{"formula": "2H-molybdenum(IV) telluride", "case": "Be dopant on a Mo site (Be_Mo)", "xc": "r2SCAN+rVV10", "remark": "this charge state isn't settled", "distance from the Be atom to its nearest neighbour, Te (charge -1) [Å]": 2.54, "displacement of the Be atom from the lattice site (charge -1) [Å]": 1.34}